With LDA, we obtain for Y3Sc2InAs6 (P3m1) (remark: doubtful: it includes the strain energy of another functional's geometry) a ΔE_f of -1.22 eV atom⁻¹.

With LDA, we obtain for trigonal BePbS₂ (No. 156) (remark: doubtful: it includes the strain energy of another functional's geometry) a ΔE_f of -0.61 eV atom⁻¹.

With GGA-PBEsol, we obtain for monoclinic Al₂Ga₂InYSb₆ (No. 8) a ΔE_f of -0.12 eV atom⁻¹.

Calculations on ScZnTl (P63/mmc) with MACE-MPA-0 (machine-learned potential) yield a ΔE_f of -0.22 eV atom⁻¹.

Calculations on orthorhombic Zn₂HgMgO₄ (No. 46) with MACE-MPA-0 (machine-learned potential) yield a ΔE_f of -1.51 eV atom⁻¹.

Calculations on rock salt zinc telluride with GGA-PBEsol yield a ΔE_f of -0.16 eV atom⁻¹. When ZnTe (F-43m) is measured, the formation enthalpy is -28.1 kcal/mol (298 K).

With TPSS, we obtain for Ga5As2Sb3 (R3m) (remark: doubtful: it includes the strain energy of another functional's geometry) a ΔE_f of -0.18 eV atom⁻¹.

Calculations on Ag3Cu2NiSn2 (Pm) with GGA-PBE yield a ΔE_f of 0.05 eV atom⁻¹.

Calculations on orthorhombic BAl₃As₄ (No. 38) with GGA-PBEsol yield a ΔE_f of -0.17 eV atom⁻¹.

With optB86b-vdW, we obtain for orthorhombic AgAu₂Sb (No. 38) (remark: doubtful: it includes the strain energy of another functional's geometry) a ΔE_f of 0.03 eV atom⁻¹.

Calculations on tetragonal CuCo₂ (No. 139) with RPBE (remark: doubtful: it includes the strain energy of another functional's geometry) yield a ΔE_f of 0.13 eV atom⁻¹.

With MACE-MPA-0 (machine-learned potential), we obtain for a sheet of WSeTe a ΔE_f of -0.36 eV atom⁻¹.